Calculated properties

| formula | functional | remark | result |
|---|---|---|---|
| La(0001) (P63/mmc)/SnO(001) (P4/nmm) interface | r²SCAN+rVV10 with HSE06 band edges | this method failed a lab check: a barrier's change between two metals on one substrate | electron barrier -0.17 eV; hole barrier 0.41 eV |
| crystalline AlHf on amorphous Al2O3 | r2SCAN | a learned potential made the glass | work function of the parted electrode 3.788 eV; unrelaxed work of separation 2.808 J/m² |
| TaSi2(0001) (P6422)/InAs(110) (F-43m) interface | r²SCAN+rVV10 with HSE06 band edges | this method failed a lab check: a barrier's change between two metals on one substrate | electron barrier -0.50 eV; hole barrier 0.80 eV |
| 4H-SiC(0001) with a CoSi overlayer | r2SCAN | - | interface energy 2.09 J/m² |
| P4/mbm Nb3Si2(110) on P21/m V2O5(001) | r²SCAN+rVV10 | this method failed a lab check: work of separation | work of separation 3.12 J/m² |
| FeNi on top of ZrO2 | r2SCAN | a learned potential made the glass; this method failed a lab check: effective work function on HfO₂ | effective work function 4.322 eV |
| Co2FeSi(110) (Fm-3m) grown on GdGaO3(001) (Pnma) | r²SCAN+rVV10 | - | shortest distance across 1.91 Å; interface dipole 1.18 eV |
| Pd3Be on top of Al2O3 | r2SCAN | a learned potential made the glass | work function of the parted electrode 4.659 eV; unrelaxed work of separation 1.414 J/m² |